Calculated properties

BaZnO2 (barium zinc oxide) (space group P3_221)
functional: HSE
enthalpy of formation: -2.1 eV/atom

Np2Pt2In intermetallic (space group P4/mbm)
functional: r²SCAN
enthalpy of formation: -0.9 eV/atom